DFT results

formula & space group & theory & total magnetic moment per atom [μB per atom] \\
\hline
MgCrO4 & P-1 & r2SCAN & 0.00 \\
PtMg₇Ca₂₄O₃₂ & Fmmm & r2SCAN & 0.00 \\
AlAu₂Ru₂Ti₂ & I4/mmm & r2SCAN & 0.00 \\
BaMg15Zn16Te32 & F222 & HSEsol & 0.00 \\
NiZr₅Sb₃ & P6₃/mcm & r2SCAN & 0.00 \\
ZrSc₂Te₄ & Cmmm & r2SCAN+rVV10 & 0.00 \\
GaSbO₄ & P2₁2₁2 & r2SCAN & 0.00 \\
Ti₃₉S₄₀ & Cm & PBEsol & 0.00 \\